Calculated properties

DD-RSH-CAM gives CoC6N6H3 (P-31m) a calculated VBM–CBM gap of 9.7 eV.